Computed values

Q: What does MACE-MPA-0+D3(BJ) (machine-learned potential) give for La2LuAlO6 in C2/m, No. 12 (+0.8% strain applied along the [001] axis)?
A: The atomic volume is 12.6 Å³ per atom.